First-principles data

CsPbClI$_2$ (#47), at 4 GPa
functional: HSE06
calculated energy gap: 2.63 eV

ZrNBr (Pmmn), on the lattice of ZrNI
functional: rVV10
directional harmonic mean hole mass ⟨1/m$_h$*⟩⁻¹: 0.903 m₀

HfZr$_6$CN$_6$ (#8), -0.75% biaxial strain in the (100) plane
functional: LDA
volume: 11.6 Å3/atom

InN (P63/mmc)
functional: LDA
bulk modulus B$_0$: 169 GPa
measured: InN (wurtzite, P63mc): bulk modulus = 125 GPa (X-ray diffraction)

purple plague (AuAl$_2$), -0.5% uniaxial strain along [111]
functional: LAK
calculated energy gap: 0.00 eV
measured: unstrained AuAl2 (Fm-3m): band gap = 0 eV (a metal, no gap)

CsKHCl (P4mm), -1.2% uniaxial strain along [001]
functional: optB88-vdW
average electron effective mass: 0.83 m₀

Si7C (C2/m), +2.25% biaxial strain in the (001) plane
functional: MACE-MPA-0 (machine-learned potential)
volume: 18.2 Å3/atom

zinc-blende AlSb, -3.6% biaxial strain in the (001) plane
functional: PBE
energy relative to the unstrained structure: 20.95 meV atom⁻¹
average in-plane stress (tensile positive): -3.188 GPa

Mg$_4$SiGe (#166), +0.8% biaxial strain in the (0001) plane
functional: PBE
unit-cell parameter a: 4.553 angstrom
lattice parameter c: 22.03 angstrom
ρ: 2.493 g/cm³
⟨d$_{NN}$⟩: 2.757 angstrom
shortest Ge–X distance (X in the first shell): 2.768 angstrom
maximum first-shell bond length around germanium: 2.787 angstrom

Mg$_3$CdCu$_2$Te$_6$ (#6)
functional: SevenNet-l3i5 (machine-learned potential)
formation energy per atom: -0.48 eV atom⁻¹

Zr$_3$Nb$_2$O$_{10}$ (#12), -2.4% uniaxial strain along [100], other dimensions held
functional: PBEsol
remark: doubtful: the average over energy may be far from the value at the Fermi level itself, and can even change the other way
electronic density of states near the Fermi level (within about 0.4 eV): 0.477 states/eV per atom

Zn2SnGeO6 (R3)
functional: HSE06@PBE
calculated energy gap: 3.22 eV

KC (#71)
functional: TPSS
calculated minimum direct band gap: 3.719 eV

GeSi5 (Imm2), at 8 GPa
functional: PBEsol
lowest zone-centre optic mode frequency (negative when imaginary): 98.41 cm-1

Co2Ni (P-3m1)
functional: WC
net spin moment: 1.29 μB/atom

PdPt$_4$Ni$_3$ (#99)
functional: PBEsol
volume: 13.3 Å3/atom